Formula; Symmetry; Theory; Result
monoclinic PtIr2PdGe2Si2; Pm, no. 6; PBEsol; "average distance between Pd and its 10 nearest neighbours 2.682 Å; average distance between Ir and its 10 nearest neighbours 2.671 Å"
Pd4GeSi3; Pm; PBE; average distance between Pd and its 10 nearest neighbours 2.704 Å